First-principles data

With RPBE//rev-vdW-DF2, we obtain for the reaction Ru(tmm)(CO)3(g) + Al(C2H5)3(g) → RuAl(s) + 5/2 CH3CCH(g) + 5/4 C2H4(g) + 3 CO(g) + 3 H2(g) (tmm: trimethylenemethane) (remark: this method missed its lab check, putting depositions too far uphill) an electronic contribution to the reaction energy of 6.58 eV, a Gibbs free energy of reaction at 200 °C and 1 bar partial pressure of each gas of 0.47 eV, a Gibbs free energy of reaction at 300 °C and 1 bar partial pressure of each gas of -0.61 eV and a Gibbs free energy of reaction at 400 °C and 1 bar partial pressure of each gas of -1.68 eV.
With optB88-vdW//rev-vdW-DF2, we obtain for the reaction Ni(EtCp)2(g) + H2(g) + 2 SiH4(g) → NiSi2(s) + 7 C2H4(g) (remark: this method missed its lab check, putting depositions too far uphill) an electronic contribution to the reaction energy of 0.04 eV, a Gibbs free energy of reaction at 200 °C and 1 bar partial pressure of each gas of -2.07 eV, a Gibbs free energy of reaction at 300 °C and 1 bar partial pressure of each gas of -2.59 eV and a Gibbs free energy of reaction at 400 °C and 1 bar partial pressure of each gas of -3.10 eV.
With optB88-vdW//rev-vdW-DF2, we obtain for the reaction Ru(Me-amd)2(CO)2(g) + chd(g) → Ru(s) + cyclo[CH2CH2CH2CH2CHCH](g) + 2 CH3NC(CH3)NCH2(g) + 2 CO(g) (Me-amd: N,N'-dimethylacetamidinate, chd: 1,3-cyclohexadiene) (remark: this method missed its lab check, putting depositions too far uphill) an electronic contribution to the reaction energy of 3.35 eV, a Gibbs free energy of reaction at 200 °C and 1 bar partial pressure of each gas of 0.98 eV, a Gibbs free energy of reaction at 300 °C and 1 bar partial pressure of each gas of 0.54 eV and a Gibbs free energy of reaction at 400 °C and 1 bar partial pressure of each gas of 0.10 eV.
Calculations on the reaction Ir(CH2CHCH2)(CO)3(g) + 1/2 O3(g) → Ir(s) + CH2CCH2(g) + 3 CO(g) + 1/2 O2(g) + 1/2 H2O(g) with r2SCAN+rVV10//rev-vdW-DF2 (remark: this method missed its lab check, putting depositions too far uphill) yield an electronic contribution to the reaction energy of 1.37 eV, a Gibbs free energy of reaction at 200 °C and 1 bar partial pressure of each gas of -1.28 eV, a Gibbs free energy of reaction at 300 °C and 1 bar partial pressure of each gas of -1.79 eV and a Gibbs free energy of reaction at 400 °C and 1 bar partial pressure of each gas of -2.28 eV.
With r2SCAN+rVV10//rev-vdW-DF2, we obtain for the reaction Mo(CO)6(g) + NH3(g) → MoN(s) + 6 CO(g) + 3/2 H2(g) (remark: this method missed its lab check, putting depositions too far uphill) an electronic contribution to the reaction energy of 5.08 eV, a Gibbs free energy of reaction at 200 °C and 1 bar partial pressure of each gas of 0.90 eV, a Gibbs free energy of reaction at 300 °C and 1 bar partial pressure of each gas of 0.16 eV and a Gibbs free energy of reaction at 400 °C and 1 bar partial pressure of each gas of -0.57 eV.
With RPBE//rev-vdW-DF2, we obtain for the reaction 1/2 [ScBr3]2(g) + 7/2 Si2Cl6(g) → ScSi(s) + 3 SiBrCl3(g) + 3 SiCl4(g) (remark: this method missed its lab check, putting depositions too far uphill) an electronic contribution to the reaction energy of 1.23 eV, a Gibbs free energy of reaction at 200 °C and 1 bar partial pressure of each gas of 0.07 eV, a Gibbs free energy of reaction at 300 °C and 1 bar partial pressure of each gas of -0.14 eV and a Gibbs free energy of reaction at 400 °C and 1 bar partial pressure of each gas of -0.35 eV.
With RPBE//rev-vdW-DF2, we obtain for the reaction Rh(EtCp)(chd)(g) + 7 NH3(g) → Rh(s) + C6H6(g) + 7 HCN(g) + 25/2 H2(g) (chd: 1,3-cyclohexadiene) (remark: this method missed its lab check, putting depositions too far uphill) an electronic contribution to the reaction energy of 13.95 eV, a Gibbs free energy of reaction at 200 °C and 1 bar partial pressure of each gas of 3.02 eV, a Gibbs free energy of reaction at 300 °C and 1 bar partial pressure of each gas of 1.35 eV and a Gibbs free energy of reaction at 400 °C and 1 bar partial pressure of each gas of -0.36 eV.
With r2SCAN+rVV10//rev-vdW-DF2, we obtain for the reaction Ti(CH3)2Cp2(g) + 4 SiH3Cl(g) → TiSi2(s) + 2 SiCl2(g) + 5 C2H4(g) + 2 CH4(g) (remark: this method missed its lab check, putting depositions too far uphill) an electronic contribution to the reaction energy of 1.64 eV, a Gibbs free energy of reaction at 200 °C and 1 bar partial pressure of each gas of -0.88 eV, a Gibbs free energy of reaction at 300 °C and 1 bar partial pressure of each gas of -1.51 eV and a Gibbs free energy of reaction at 400 °C and 1 bar partial pressure of each gas of -2.11 eV.